Computed values

1. Lu2Ti2O5Se2 (space group I4/mmm): r2SCAN meta-GGA mean atomic volume 15 Å³/atom